First-principles data

Task: estimate the SevenNet-l3i5 (machine-learned potential) result for ZrTaSe2Te2 [P2/m] (remark: doubtful: it relaxed to a cell whose proportions differ from the given one's by over 8%).
Answer: volume per atom 29.0 Å³/atom

Q: What does PBEsol give for NbTi2VS8 [P2/m]?
A: The ΔEf is -1.09 eV/atom.

Q: What does GFN1-xTB (tight binding) give for MoSSe [P-6m2] ((0001) biaxial strain, ε = +1.5%) (remark: doubtful: it relaxed to a cell whose proportions differ from the given one's by over 8%)?
A: The volume per atom is 19.5 Å³/atom.

Task: estimate the SevenNet-l3i5 (machine-learned potential) result for a 2D sheet of GeAsSe (uniaxially strained in-plane by +1%, normal to a shortest lattice vector).
Answer: lowest optical phonon frequency at Γ (imaginary shown as negative) 20.57 cm^-1

Q: What does vdW-DF give for NaCu3O2 [R-3m] (pressure: 10 GPa)?
A: The computed Eg^dir is 1.386 eV.

Q: What does SevenNet-l3i5+D3(BJ) (machine-learned potential) give for Be2InN2Cl [P-6m2]?
A: The lowest optical phonon frequency at Γ (imaginary shown as negative) is 84.35 cm^-1.

Task: estimate the vdW-DF-cx result for aluminium sulfide (Al2S3) [Cc] (constrained to the Al2Se3 lattice).
Answer: CBM effective mass 0.36 m0

Q: What does PET-OMAD-S (machine-learned potential) give for TaV2CN2 [Amm2] (-2.4% biaxial strain in the (001) plane, other dimensions held)?
A: The E_strain is 27.31 meV atom⁻¹ and the mean in-plane stress (negative in compression) is -21.18 GPa.

Task: estimate the PBEsol result for Na3CuBr4 [P-43m] (remark: doubtful: it includes the strain energy of another functional's geometry).
Answer: ΔEf -1.25 eV/atom

Q: What does PET-OMat-S (machine-learned potential) give for TaRuN2 [P6_3/mmc]?
A: The ΔEf is -0.36 eV/atom.

Q: What does PBEsol give for GeSi2O6 [C222]?
A: The volume per atom is 14.6 Å³/atom.

Task: estimate the LDA result for o-hafnia [Pca2_1].
Answer: CBM effective mass 1.82 m0

Task: estimate the LDA result for ordered CdS0.5Se0.5 [R-3m].
Answer: mean Fermi velocity ⟨vF⟩ 3.907 10⁵ m/s

Task: estimate the PBEsol result for CoSi [Pm-3m] (on the lattice of OsSi).
Answer: computed electronic band gap 0.00 eV

Task: estimate the PBE result for Na2PtI6 [Fm-3m] (remark: doubtful: the gap is so narrow that the bands may be inverted).
Answer: CBM effective mass 0.30 m0

Q: What does PET-OMAD-S (machine-learned potential) give for ordered Ga0.5Al0.5N [P3m1]?
A: The volume per atom is 10.9 Å³/atom.